DFT results

We ran r²SCAN+U on Mg2Ti7O15 (space group P21/m) and found that its density is 3.75 g/cm³.
When C4H8Cl2GeO2 (space group C2/c) is calculated with r²SCAN+rVV10, the density is 2.06 g/cm³.